DFT results

At the r2SCAN+rVV10 level, ordered ZrSe1.5Te0.5 in Cc (remark: doubtful: it includes the strain energy of another functional's geometry) shows a formation energy of -1.4 eV per atom. According to DFT (r2SCAN), a neutral Zn-site vacancy in ZnWF6 (zinc tungsten fluoride) in R-3 (32-atom cell, chemical potentials of the pure elements) (remark: doubtful) has a formation energy of -1.6 eV. At the DFT (r2SCAN) level, the (10-11) surface of La2AuAl6Ge4 in R-3m (3.7 Å film) shows a density of states within about 0.2 eV of the Fermi level of 0.442 states/eV per atom. At the vdW-DF level, an In-for-Cu substitution in 2H delafossite YCuO2 (1-in-8 replacement) (remark: doubtful: it includes the strain energy of another functional's geometry) shows a substitution energy of 0.6 eV. At the r2SCAN+rVV10 level, a Cu-for-Zn substitution (site 3 of 4) in ordered ZnS0.75Se0.25 in R3m (1-in-16 replacement) (remark: doubtful: the moment doesn't fit the electron count, so bands are partly filled on this k-mesh) shows a net spin moment of the cell of 0.592 μB and a largest spin moment on one atom of 0.297 μB. At the DFT (PBEsol) level, a neutral C-site vacancy in TiTaC (titanium tantalum carbide) in P3m1 (27-site supercell) shows a density of states within about 0.4 eV of the Fermi level of 0.744 states/eV per atom. According to DFT (LDA), neutral antisite Ag on the Hf sublattice (next to 9 Ag and 1 Pd) in intermetallic Hf2PdAg3 in P4mm (24-site supercell) has a density of states within about 0.4 eV of the Fermi level of 0.432 states/eV per atom. According to DFT (r2SCAN), the (110) surface plane of intermetallic TiTa4W5 in P4/mmm (6.8 Å thick) has a density of states within about 0.2 eV of the Fermi level of 0.965 states/eV per atom. According to DFT (r2SCAN), a neutral Sr-site vacancy in intermetallic Sr2AuIn6 in P-3 (27-site supercell) has a mean outward shift of the defect site's first shell of neighbours of -0.031 Å and a largest shift of a host atom of 0.281 Å. At the TM level, a Rh-for-Cu substitution (site 1 of 2) in Cu3AsSe4 in I-42m (1-in-12 replacement) (remark: doubtful: it includes the strain energy of another functional's geometry) shows a substitution energy of 0.7 eV. At the DFT (r2SCAN) level, the (110) surface of Ta5Mo4Co in P4/mmm (4.5 Å film) shows a surface energy of 2.8 J/m². At the PBEsol+DMFT level, the (110) surface of MnGa2O4 in C2/m (14.3 Å film) (remark: not the ground state) shows a largest lasting moment of a d shell in the paramagnet of 4.846 μB and a largest instantaneous moment of a d shell of 4.861 μB. At the r2SCAN+D3(BJ)-ATM level, a Sn-for-Ga substitution in GaAl5Sb6 (gallium aluminum antimonide) in R3 (1-in-4 replacement) shows a substitution energy of 1.2 eV. According to DFT (PBEsol), SrCaPt8B2 (strontium calcium platinum boride) in P6/mmm has a formation energy of -0.7 eV per atom. According to hybrid DFT (HSE06), ZrNb3C3 in R3m has a density of states within about 0.4 eV of the Fermi level of 0.454 states/eV per atom. According to hybrid DFT (HSE06), NaAuI3 (sodium gold iodide) in C2/m has a calculated smallest direct gap of 1.268 eV. At the hybrid DFT (HSE06) level, the (100) surface plane of intermetallic Au6AgIn3 in P21/m (8.2 Å thick) shows a calculated band gap of 0.0 eV. According to DFT (PBEsol), the (11-20) surface plane of intermetallic ScAgSn in P-6m2 (11.7 Å thick) has a density of states within about 0.2 eV of the Fermi level of 0.792 states/eV per atom. At the r2SCAN+rVV10 level, the (100) surface of TiCoSn in Pnma (12.4 Å film) shows a density of states within about 0.2 eV of the Fermi level of 0.576 states/eV per atom. At the TASK level, a Si-for-As substitution in RaCd2As2 (radium cadmium arsenide) in P-3m1 (Si doping level: 16.7%) (remark: doubtful) shows a net spin moment of the cell of 0.336 μB and a largest spin moment on one atom of 0.053 μB. At the PBEsol+D3(BJ) level, a neutral Ba-site vacancy (14-fold site) in intermetallic Ba3Al5 in P63/mmc (32-site supercell) shows a density of states within about 0.4 eV of the Fermi level of 0.540 states/eV per atom. At the DFT (PBEsol) level, the (11-20) surface of TaNb3C2N2 in P-6m2 (4.5 Å film) shows a surface energy of 3.2 J/m². According to N12, intermetallic CaCuPd3Zn2 in Fmm2 has a volume of 16 Å³ per atom. At the DFT (PBEsol) level, Rb2LaOsO6 (rubidium lanthanum osmium oxide) in Fm-3m shows a density of states within about 0.2 eV of the Fermi level of 0.421 states/eV per atom, a shear modulus (Hill average) of 54.42 GPa, a Young's modulus (Hill average) of 141.4 GPa, an elastic constant C11 of 235.5 GPa, an elastic constant C12 of 58.48 GPa and an elastic constant C44 of 38.87 GPa. At the MGGAC level, an Y-for-Mg substitution in orthorhombic MgSiN2 (1-in-8 replacement) shows a net spin moment of the cell of 1.004 μB and a largest spin moment on one atom of 0.487 μB. At the DFT (r2SCAN) level, a neutral Pm-site vacancy in Pm2O3 (promethium oxide) in P-3m1 (30-site supercell) shows a mean outward shift of the defect site's first shell of neighbours of 0.201 Å and a largest shift of a host atom of 0.953 Å. At the DFT (r2SCAN) level, a Sn-for-Fe substitution in CuAl2-type FeGe2 (1-in-8 replacement) shows a density of states within about 0.4 eV of the Fermi level of 0.420 states/eV per atom, a spin polarisation near the Fermi level of 0.14 %, a net spin moment of the cell of 12.8 μB and a largest spin moment on one atom of 2.444 μB. At the DFT (PBEsol) level, the (100) surface plane of Hf2CrSi2 (hafnium chromium silicide) in P4/mbm (9.6 Å thick) shows a mean distance to the nearest neighbour of 2.526 Å, a distance between the film's outermost nuclei of 8.457 Å and a shortest distance between two atoms of 2.405 Å. At the v2-sregTM level, an Al-for-Sn substitution in HfSnTe4 (hafnium tin telluride) in P3m1 (1-in-4 replacement) shows a density of states within about 0.4 eV of the Fermi level of 0.347 states/eV per atom. At the hybrid DFT (HSE06) level, a vanadium-for-Ti substitution in Ni3Sn-type Ti3In (1-in-18 replacement) shows a density of states within about 0.4 eV of the Fermi level of 0.643 states/eV per atom. According to DFT (PBEsol), the (100) surface plane of AuAsTe in C2/m (11.9 Å thick) has a work function of 4.6 eV. According to hybrid DFT (HSE06), Cd8Te3Se4S in Cm has a mean distance from S to its 4 nearest neighbours of 2.609 Å and a mean distance from Te to its 4 nearest neighbours of 2.811 Å.